Compound & Symmetry & Case & Functional & Remark & Result \\
\hline
CaPd$_4$P$_2$ & P4$_2$/mnm, tetragonal & - & AM05 & - & density of electronic states g(E) within roughly 0.4 eV on either side of the Fermi level 0.513 states/eV per atom \\
Ge$_3$Si$_6$C & Imm2, orthorhombic & neutral silicon-on-germanium antisite (site 1 of 3), 50-atom cell & GFN1-xTB (tight binding) & - & density of electronic states g(E) within roughly 0.4 eV on either side of the Fermi level 0.085 states/eV per atom \\
Ir$_2$Co & C2/m, monoclinic & manganese-for-cobalt substitution, 8.33% Mn & r2SCAN & - & density of electronic states g(E) within roughly 0.4 eV on either side of the Fermi level 1.003 states/eV per atom; spin polarization near E$_F$ -4.18 %; cell spin magnetic moment 29.5 μ_B; maximum site-projected spin moment 3.456 μ_B \\
GeSiCSn & Cm & In substituting for Ge (site 1 of 3), 1 in 6 & mBEEF & - & density of electronic states g(E) within roughly 0.4 eV on either side of the Fermi level 0.108 states/eV per atom \\
Sr$_2$Rh$_4$PdSb$_3$ & P$\bar{4}$m2, tetragonal & - & optB88-vdW & - & density of electronic states g(E) within roughly 0.4 eV on either side of the Fermi level 0.738 states/eV per atom \\
TiMn$_2$Al & Fm$\bar{3}$m, cubic & - & optB88-vdW & doubtful & density of electronic states g(E) within roughly 0.4 eV on either side of the Fermi level 0.781 states/eV per atom; spin polarization near E$_F$ -73.55 %; maximum site-projected spin moment 1.802 μ_B \\
Mg$_{12}$Sc & I4/mmm, tetragonal & zinc-for-magnesium substitution (10-fold site), 2.08% Zn & r2SCAN & - & density of electronic states g(E) within roughly 0.4 eV on either side of the Fermi level 0.437 states/eV per atom \\
NbWRu2O8 & Pmmm & neutral O vacancy defect (next to 2 Ru and 1 W), simulation box of 36 atoms & HLE17 & - & density of electronic states g(E) within roughly 0.4 eV on either side of the Fermi level 0.581 states/eV per atom \\
Ni$_5$Ge$_3$ & P6$_3$/mcm, hexagonal & aluminum-for-germanium substitution, 1 in 12 & HISS & - & density of electronic states g(E) within roughly 0.4 eV on either side of the Fermi level 0.236 states/eV per atom \\
SrPd$_2$Sb & Pmmn, orthorhombic & - & BEEF-vdW & - & density of electronic states g(E) within roughly 0.4 eV on either side of the Fermi level 0.445 states/eV per atom \\
Nb$_2$CN & P$\bar{6}$m2, hexagonal & neutral vacancy on the niobium sublattice (next to 6 N), 32-atom cell & PBEsol & - & density of electronic states g(E) within roughly 0.4 eV on either side of the Fermi level 0.404 states/eV per atom \\
Ba$_2$AgIn$_7$ & C222, orthorhombic & magnesium-for-indium substitution (site 1 of 5), 1 in 21 & PBEsol & - & density of electronic states g(E) within roughly 0.4 eV on either side of the Fermi level 0.389 states/eV per atom \\